Calculated properties

| compound | symmetry | theory | sizes of spin moments (with spin-orbit coupling, Np) [μB] |
|---|---|---|---|
| rhombohedral Tl3Y3NpS8 | R-3m | r2SCAN+rVV10 | 2.77 |